Zr3AlN(021) deposited on GeAsSe(001); r2SCAN+rVV10; shortest nearest-neighbour distance across the interface: 2.45 Å; interface dipole (ID): -0.96 eV